Task: estimate the HSE06 result for Hf-site Tc in baddeleyite-type hafnium oxide (charge -1, spin 1, about C1 symmetry, nucleus: Tc with 6 O at 2.00 to 2.23 Å, part of the defect and with the most spin) (remark: transition-metal guests' couplings missed their lab check; the orbital term is left out, and may be large).
Answer: A_iso(⁹⁹Tc) -353 MHz and technetium-99 anisotropic hyperfine coupling b (A∥ = a + 2b) 77.1 MHz